formula; symmetry; case; theory; remark; Ta 4f core-level shift with respect to Ta_Hf in the +1 charge state [eV]; Ta 4f BE shift due to initial-state effects, relative to the Ta-on-Hf defect at q = +1 [eV]; final-state relaxation contribution to the Ta 4f BE shift (reference: Ta on the Hf sublattice at charge +1) [eV]
monoclinic HfO2; P21/c; N on O's site next to Ta on Hf's site, charge 0, on the O site with 4 Hf at 2.14 to 2.25 Å, atom: Ta with 1 N at 1.97 Å and 6 O at 1.98 to 2.23 Å, part of the defect; r2SCAN ΔSCF; "such values missed their lab check, which had only other elements; the frozen core may make Ta's shifts 10 to 20% too large"; -0.89; -0.77; -0.12